DFT results

formula & symmetry & functional & cell length a [Å] & length of lattice vector c [Å] & density ρ [g/cm³] & average nearest-neighbor distance [Å] & average distance d_avg from Y to the 8 nearest atoms [Å] & lab value \\
\hline
YVO4 & I4_1/amd & PBEsol & 7.099 & 6.234 & 4.310 & 1.804 & 2.349 & a = 7.12, c = 6.29 Å (zircon), density 4.22 g/cm³ (298 K) \\